Simulation summary

Crystal  Space group  System  Method  Result
In2AlTe4  I-42m  (101) surface, 17.0 Å film  PBEsol  mean NN distance 2.680 Å; vertical distance between the film's topmost and bottommost nuclei 15.18 Å; minimum interatomic distance 2.548 Å
Sc2La2Ge2N(100) surface  I4/mmm  6.5 Å slab  r2SCAN  mean NN distance 2.518 Å; vertical distance between the film's topmost and bottommost nuclei 4.440 Å; minimum interatomic distance 2.154 Å
Ti2Hf3S2Se8  C2/m  sheet, 2-layer stack  r2SCAN+D3(BJ)  mean NN distance 2.548 Å; thickness t measured between outermost atomic centres 9.314 Å; average spacing between adjacent layers 6.111 Å
Sn2Lu(001) surface  Cmcm  8.5 Å slab  r2SCAN  mean NN distance 3.008 Å; vertical distance between the film's topmost and bottommost nuclei 6.735 Å; minimum interatomic distance 2.954 Å
Mo3Ti  -  (010) film, ~9 Å thick ({110} of the parent cubic lattice), outermost Ti replaced by Nb  PBEsol  mean NN distance 2.654 Å; thickness t measured between outermost atomic centres 6.693 Å; nearest-neighbour distance from a substitution site to the rest of the slab 2.694 Å
Ga2In2BAs5(11-20) surface  R3m  6.0 Å slab  r2SCAN  mean NN distance 2.342 Å; vertical distance between the film's topmost and bottommost nuclei 4.935 Å; minimum interatomic distance 1.748 Å
CoRuNb  -  (11-20) film, roughly 8 Å in thickness, outermost Co sites occupied by Al  PBEsol  mean NN distance 2.480 Å; thickness t measured between outermost atomic centres 7.858 Å; nearest-neighbour distance from a substitution site to the rest of the slab 2.562 Å
Nb3B2  P4/mbm  (101) surface, 8.7 Å film  r2SCAN  mean NN distance 2.174 Å; vertical distance between the film's topmost and bottommost nuclei 7.943 Å; minimum interatomic distance 1.785 Å
PtRuBaO6(11-20) surface  P312  7.9 Å slab  r2SCAN  mean NN distance 1.927 Å; vertical distance between the film's topmost and bottommost nuclei 7.671 Å; minimum interatomic distance 1.696 Å
Sc3ZrPd2  P4/mmm  (101) surface, 12.6 Å film  r2SCAN  mean NN distance 2.829 Å; vertical distance between the film's topmost and bottommost nuclei 11.23 Å; minimum interatomic distance 2.661 Å
AlPd6Ba2Sb(11-20) surface  R-3m  10.3 Å slab  r2SCAN  mean NN distance 2.644 Å; minimum interatomic distance 2.445 Å
Pd4Pt5Rh(110) surface  P4/mmm  5.8 Å slab  r2SCAN  mean NN distance 2.700 Å; vertical distance between the film's topmost and bottommost nuclei 4.027 Å; minimum interatomic distance 2.639 Å
Zn3Au2PdZr3(10-10) surface  P-62m  6.4 Å slab  PBEsol  mean NN distance 2.674 Å; vertical distance between the film's topmost and bottommost nuclei 4.560 Å; minimum interatomic distance 2.625 Å
RhKRb2F6(110) surface  Fm-3m  9.4 Å slab  HSE06  mean NN distance 2.211 Å; vertical distance between the film's topmost and bottommost nuclei 8.795 Å; minimum interatomic distance 1.954 Å
PtY3Mg3Si2(10-10) surface  P-62m  6.2 Å slab  r2SCAN  mean NN distance 2.783 Å; vertical distance between the film's topmost and bottommost nuclei 4.982 Å; minimum interatomic distance 2.698 Å
Ga2Zn2Ca2Ba(11-20) surface  R-3m  11.4 Å slab  r2SCAN  mean NN distance 2.806 Å; vertical distance between the film's topmost and bottommost nuclei 9.612 Å; minimum interatomic distance 2.480 Å